DFT results

| Crystal | Space group | Theory | Result |
|---|---|---|---|
| Tl2Bi2US6 (thallium bismuth uranium sulfide) | C2/m | r2SCAN+rVV10 | electron density-of-states effective mass 5.7 m0; effective DOS Nc (T = 300 K) 3.4e+20 per cm³; energy offset of the next same-spin conduction band 0.00 eV; effective hole mass 12 m0; effective hole mass for density of states calculations 7.7 m0; NV (300 K) 5.4e+20 per cm³ |
| Rb2CeTe3 (rubidium cerium telluride) | C2/m | r2SCAN+rVV10 | Bader volume averaged over Rb sites 30.1 Å3; Bader volume averaged over Ce sites 22.0 Å3; Bader volume averaged over Te sites 53.6 Å3 |